{"compound": "CuGa7Ti8O28", "space_group": "P1, triclinic", "method": "HSE06", "cell volume per atom [Å^3/atom]": 12.6}
{"compound": "hP16-WB3", "space_group": "P63/mmc", "system": "(11-23) surface", "method": "r2SCAN", "γ_surf [J/m²]": 3.26}
{"compound": "Cd2BeTe2I2", "space_group": "C2, monoclinic", "method": "r2SCAN+rVV10", "magnetization M [Bohr magnetons per atom]": 0.00}
{"compound": "LiCd2AlSiP4", "space_group": "C2, monoclinic", "method": "r2SCAN", "cell volume per atom [Å^3/atom]": 20.2}